PET-OMAD-S (machine-learned potential) predicts that Ti2GaC [R3m, No. 160] has a ΔEf of -0.81 eV/atom.
hybrid DFT (HSE06) gives ZrNbPt2Pd4 [P4/mmm] (remark: doubtful: it includes the strain energy of another functional's geometry) a ΔEf of -0.78 eV/atom.
optB88-vdW predicts that Hf4ZrAg5 [P4/mmm] has a ΔEf of 0.06 eV/atom.
DFT (LDA) gives C18H12N2S2 [C2, No. 5] (remark: doubtful: it includes the strain energy of another functional's geometry) a ΔEf of 0.03 eV/atom.
MS-B86bl gives Li2ScAlO4 [R-3m, No. 166] (remark: doubtful: it includes the strain energy of another functional's geometry) a ΔEf of -2.56 eV/atom.
rev-vdW-DF2 predicts that Zr6PdBi2 [P-62m, No. 189] (remark: doubtful: it includes the strain energy of another functional's geometry) has a ΔEf of -0.42 eV/atom.
DFT (PBEsol) predicts that IrPt2Si4 [C2/m, No. 12] has a ΔEf of -0.61 eV/atom.
MS0 gives Fe9Ge [C2/m, No. 12] (remark: doubtful: it includes the strain energy of another functional's geometry) a ΔEf of -0.08 eV/atom.